Simulation summary

At the PET-MAD-S 1.6 (machine-learned potential) level, LaNiAs2 in P4/nmm shows an atomic volume of 20.3 Å³ per atom.
At the GLLB-SC level, C$_4$Cl$_4$S$_3$ in P-1 shows a CBM effective mass of 2.44 m_e.
At the PBEsol level, MnFe2Pd2Ni7 in Pmm2 (-3% biaxial strain in the (001) plane) shows a distance from palladium to the furthest atom in its first coordination sphere of 2.590 angstrom and an out-of-plane strain normal to (001) of 3.403 %.
At the HSE06 level, A15 PdV$_3$ (+1.5% strain applied along the [111] axis) shows a computed energy gap of 0.00 eV. In the lab, unstrained PdV3 (A15, Pm-3n) shows a band gap of 0 eV (a metal, no gap).
According to MACE-MPA-0 (machine-learned potential), BiGaMg$_2$O$_6$ in R3 has a G$_H$ of 69.21 GPa, an aggregate Young's modulus Y (VRH) of 180.2 GPa, a stiffness matrix element C11 of 261.4 GPa, a stiffness matrix element C12 of 113.7 GPa, a stiffness matrix element C13 of 93.16 GPa and a stiffness matrix element C33 of 243.6 GPa.
At the PBEsol level, Ta$_2$ScLuO$_8$ in P2 ((100) in-plane biaxial strain of -0.75%) shows a CBM effective mass of 1.69 m_e.
According to PET-OMAD-S (machine-learned potential), Ga$_3$InP$_3$Sb in P3m1 has an atomic volume of 23.4 Å³ per atom.
According to MACE-MPA-0 (machine-learned potential), ordered In$_{0.5}$Al$_{0.5}$Te in Cm has an atomic volume of 33.7 Å³ per atom.